First-principles data

[r2SCAN+rVV10] a-HfO2 (6.7 OH/nm²), O atom (bonded to S, and to Hf of the surface) of intact adsorbed SOCl2, areal coverage of 0.84 per square nanometer (remark: one small patch, and a learned potential made the glass; at best metastable, as a reacted form is lower): bond length O-S = 1.45 Å, bond length O-Hf (to the surface) = 2.62 Å, height above the adsorbate-free surface's top heavy atom = -0.9 Å